Computed values

We ran PBEsol + harmonic transition-state theory on rescaled r2SCAN geometries and vibrations on an excess carbon atom in a-Ti₄₂Si₈N₅₀ (avg. over cells, w/o tunneling) (remark: not checked against measurements; the glass itself settled at a saddle, which makes this unsure; a site's energy may be too low, if the glass itself settled; for H in metallic glasses such barriers are mostly above the measured ones; a learned potential made the glass; may be off by several orders of magnitude) and found that its log10 of the diffusivity in m²/s (25 °C) is -64.5, its log10 of the diffusivity in m²/s (100 °C) is -52.9 and its log10 of the diffusivity in m²/s (400 °C) is -32.2. We ran ωB97M-V//ωB97X-D3(BJ) on gaseous Zr(MeCp)Me (name: methyl(methylcyclopentadienyl)zirconium) (remark: not checked against measurements; a ground state's spin is unsure) and found that its adiabatic electron affinity is 0.34 eV and its anion vertical detachment energy is 0.38 eV. We ran r2SCAN on a Ga atom (bonded to 4 O; 2.91 Å from the defect) at an O vacancy holding one H (charge -1; as H on metal; the missing O was bonded to 2 Ga and 2 Zn; nearest metals Ga at 1.1 Å, Ga at 1.7 Å, Zn at 2.5 Å, Ga at 3.2 Å and Zn at 3.4 Å) in amorphous Ga-Zn oxide (Ga:Zn = 2:1) (remark: such values missed their lab check; a learned potential made the glass; metals trap two of the electrons, and in HSE06 such forms are almost never as stable as charge +1; includes a lasting rearrangement of the glass) and found that its quadrupole coupling C_Q of ⁷¹Ga is -10.4 MHz and its field-gradient asymmetry η is 0.87. We ran r2SCAN + T-matrix and Boltzmann transport on a Ni-on-Al substitution (NiAl) in alpha-aluminium oxide (R3̄c) (q = -1, S = 2/2, without phonon–carrier scattering, orientational average) (remark: this method missed its lab check on dopants that give free carriers; the defect's scattering is probably a little low; leaves out scattering by the defect's spin or reorientation) and found that its lattice thermal conductivity at 300 K (1e17 defects/cm³) is 39.5 W/(m K), its lattice thermal conductivity at 300 K (1e18 defects/cm³) is 39.4 W/(m K), its lattice thermal conductivity at 300 K (1e19 defects/cm³) is 38.7 W/(m K), its lattice thermal conductivity at 300 K (1e20 defects/cm³) is 33.8 W/(m K) and its lattice thermal conductivity at 300 K (1e21 defects/cm³) is 21.3 W/(m K). We ran r2SCAN+rVV10//rev-vdW-DF2 on the reaction Mo((CH3)3CN)2(N(CH3)2)* → Mo((CH3)3CN)(N(CH3)2)* + (CH3)3CN* on Si-terminated tetragonal MoSi2(112) (remark: the same calculation in rev-vdW-DF2 missed its lab check; a lower path, on which other bonds change too, may exist) and found that its activation barrier from the adsorbed reactant is 1.23 eV. When the gas-phase reaction SeMe → Se + Me is calculated with a collision-limit estimate on CCSD(T)//PBE0-D3(BJ) (remark: not checked against measurements), the log10 of an upper bound on the high-pressure rate constant in s⁻¹ (200 °C) is -12.2, the log10 of an upper bound on the high-pressure rate constant in s⁻¹ (300 °C) is -7.3 and the log10 of an upper bound on the high-pressure rate constant in s⁻¹ (400 °C) is -3.8. We ran r2SCAN+rVV10 on vacancy-compensated Sr-doped ZrO₂ in the antipolar Pbca structure, 3.12% Sr on cation sites, 1.56% V_O on O sites (epitaxial constraint: polar phase (001), biaxial strain -2%, orientation of lowest energy for this phase, 1 SQS, Zr₃₁SrO₆₃) and found that its volume per cation site is 33.94 Å³ and its mean in-plane stress (positive if tensile) is 0.0 GPa. When a 5-layer-thick MoS₂ film stacked AbA-CaC-AcA-CbC-BcB (anion positions in capital letters, lowest atomic plane first) is calculated with r2SCAN+rVV10, the lattice constant (fixed at the lone layer's) is 3.171 Å.